DFT results

reaction Rh(EtCp)(cod)* → Rh(cyclo[CH2CH2CHCHCH2CHCHCH])(EtCp)* + H* on Rh(211) precovered with 1.1 (EtCp) per nm², 1.78 nm² cell, cod: 1,5-cyclooctadiene | r2SCAN+rVV10//rev-vdW-DF2 (remark: the same calculation in rev-vdW-DF2 missed its lab check on clean surfaces' barriers; an adsorbate's ring lies on the surface, and has nearly left its metal; the slab's lower magnetic state isn't used) | activation barrier from the adsorbed reactant 0.68 eV
cleavage of ZrBr4* into ZrBr3* + Br* on a D0₂₃ ZrAl3(110) slab terminated by Al | rev-vdW-DF2 (remark: this method missed its lab check) | activation barrier from the adsorbed reactant 0.79 eV | energy of the transition state relative to the gas-phase reactant -1.74 eV
*MoHF5 → *MoF5 + *H over Mo(110) | rev-vdW-DF2 (remark: this method missed its lab check; the saddle is mainly another motion than the bond's breaking) | activation barrier from the adsorbed reactant 0.50 eV
reaction Ir(C2H4)2(acac)* → Ir(CH3C(O)CC(CH3)O)(C2H4)2* + H* on Ir(111) precovered with 6.2 CH3 per nm², 1.61 nm² cell, acac: acetylacetonate | optB88-vdW//rev-vdW-DF2 (remark: the same calculation in rev-vdW-DF2 missed its lab check on clean surfaces' barriers) | activation barrier from the adsorbed reactant 1.68 eV | energy of the transition state relative to the gas-phase reactant 0.71 eV
dissociation of adsorbed CH3CH(CH3)OH into CH3CH(CH2)OH* and H* on Ru(0001) bearing 1.3 hexafluoroacetylacetonate per nm², 1.59 nm² cell, hfac: hexafluoroacetylacetonate | rev-vdW-DF2 (remark: this method missed its lab check on clean surfaces' barriers) | activation barrier from the adsorbed reactant 0.58 eV
reaction Ni(CH2CHCH2)(Cp)* → Ni(CH2CHCH)(Cp)* + H* on Ni/Si-terminated NiSi(010) (axes b < a < c) | rev-vdW-DF2 (remark: this method missed its lab check) | activation barrier from the adsorbed reactant 0.91 eV | energy of the transition state relative to the gas-phase reactant -1.76 eV
reaction AlCpI2* → AlI2* + (Cp)* on Al-terminated NiAl(100) | r2SCAN+rVV10//rev-vdW-DF2 (remark: the same calculation in rev-vdW-DF2 missed its lab check; an adsorbate's ring lies on the surface, and has nearly left its metal; the top lies below the separated reactants or products) | activation barrier from the adsorbed reactant -0.02 eV